Computed values

| Formula | System | Method | Remark | log10(k$_{Eyring}$/s⁻¹) per bond at 25 °C with 1 mol/L etchant |
|---|---|---|---|---|
| aqueous-phase H$_3$PO$_4$ attack cleaving the B–O linkage of a BF$_2$-OSi(OH)$_3$ cluster representing borosilicate glass | plus 3 explicit H2O, etchant conc. 1 M, proceeding associatively | r2SCAN-D4/SMD//B3LYP-D4 | this method missed its lab check; rough, as its top isn't a saddle | 0.0 |